Crystal; Symmetry; Case; Functional; Remark; Surface energy σ [J/m^2]
(111)-oriented InNiHo₂ surface; Cmcm; NM calculation; r2SCAN meta-GGA; -; 1.13
(311)-oriented Ir₅TiSc₂B₂ surface; P4/mbm; different surface termination; DFT (PBEsol); -; 2.49
Cu2HgSnTe4; I-42m; (001) surface; r2SCAN+rVV10; -; 0.42
(001)-oriented Al₂Mg₆Sr surface; P4/mmm; -; r2SCAN+rVV10; -; 0.91
(013)-oriented CoMoB surface; Pnma; NM calculation; r2SCAN meta-GGA; -; 3.53
L12 NbZn3; Pm-3m; (221) surface; r2SCAN+rVV10; -; 2.47
(10-10)-oriented Zn₆Ca₂Ge₃ surface; P-62m; -; r2SCAN meta-GGA; -; 0.85
(101)-oriented Hg₂GeTe₄ surface; I-4; -; r2SCAN meta-GGA; may be polar; 0.28
(021)-oriented NbTi₂Si surface; Cmcm; -; r2SCAN meta-GGA; -; 2.43
Pt7Sn(SO4)8; P-1; (110) surface; r2SCAN meta-GGA; perhaps lowered by a distortion; 0.44
(10-10)-oriented AlInO₃ surface; P6₃/mmc; -; r2SCAN+rVV10; -; 1.39
(0001)-oriented ZrFeCl₆ surface; P-31c; -; r2SCAN+rVV10; -; 0.10